Simulation summary

Li-Hg-Sn compound Li6HgSn [No. 166] by r²SCAN => mean net atomic charge of Li from Bader analysis 0.85 e, mean net atomic charge of Hg from Bader analysis -2.22 e, mean net atomic charge of Sn from Bader analysis -2.86 e
copper mercury manganese selenide (Cu2HgMnSe4) [No. 121] by r²SCAN => mean net atomic charge of Cu from Bader analysis 0.51 e, mean net atomic charge of Hg from Bader analysis 0.41 e, mean net atomic charge of Mn from Bader analysis 1.10 e, mean net atomic charge of Se from Bader analysis -0.63 e
barium bismuth tin oxide (Ba3BiSn2O9) [No. 164] by r²SCAN => mean net atomic charge of Ba from Bader analysis 1.59 e, mean net atomic charge of Bi from Bader analysis 2.28 e, mean net atomic charge of Sn from Bader analysis 2.53 e, mean net atomic charge of O from Bader analysis -1.35 e
C16H20N2O2 [No. 1] by r2SCAN+rVV10 => mean net atomic charge of C from Bader analysis 0.26 e, mean net atomic charge of H from Bader analysis 0.04 e, mean net atomic charge of O from Bader analysis -1.24 e, mean net atomic charge of N from Bader analysis -1.29 e
La-Mg-Ni compound LaMgNi2 [No. 194] by r²SCAN => mean net atomic charge of La from Bader analysis 1.26 e, mean net atomic charge of Mg from Bader analysis 1.42 e, mean net atomic charge of Ni from Bader analysis -1.34 e
rubidium potassium thallium fluoride (Rb2KTlF6) [No. 14] by r²SCAN => mean net atomic charge of Rb from Bader analysis 0.91 e, mean net atomic charge of K from Bader analysis 0.89 e, mean net atomic charge of Tl from Bader analysis 1.91 e, mean net atomic charge of F from Bader analysis -0.77 e
C12H16Br2CuN4O2 [No. 2] by r2SCAN+rVV10 => mean net atomic charge of N from Bader analysis -1.30 e, mean net atomic charge of H from Bader analysis 0.07 e, mean net atomic charge of Cu from Bader analysis 0.96 e, mean net atomic charge of C from Bader analysis 0.55 e, mean net atomic charge of O from Bader analysis -1.15 e, mean net atomic charge of Br from Bader analysis -0.58 e
C14H16Cl2GaNP2S2 [No. 2] by r2SCAN+rVV10 => mean net atomic charge of Cl from Bader analysis -0.63 e